{"compound": "YScP2", "space_group": "No. 123", "method": "PW91", "density of states within about 0.2 eV of the Fermi energy [states/eV per atom]": 0.107}